First-principles data

| crystal | system | functional | remark | O 1s binding energy shift relative to defect-free bulk in the initial-state approximation (single atom 1.5 Å from the defect centre) [eV] | O 1s binding energy shift relative to defect-free bulk in the initial-state approximation (single atom 1.6 Å from the defect centre) [eV] | O 1s binding energy shift relative to defect-free bulk in the initial-state approximation (single atom 2.0 Å from the defect centre) [eV] | O 1s binding energy shift relative to defect-free bulk in the initial-state approximation (single atom 2.6 Å from the defect centre) [eV] | O 1s binding energy shift relative to defect-free bulk in the initial-state approximation (single atom 2.7 Å from the defect centre) [eV] | initial-state chemical shift of the O 1s binding energy with respect to the defect-free host, averaged over 2 atoms located 2.8 Å from the center of the defect [eV] |
|---|---|---|---|---|---|---|---|---|---|
| baddeleyite-type HfO₂ | complex formed by a Cu interstitial and a Mg dopant on a Hf site, net charge +1 e | r2SCAN | such values missed their lab check | 1.18 | 1.23 | -0.18 | -0.35 | -0.26 | 1.55 |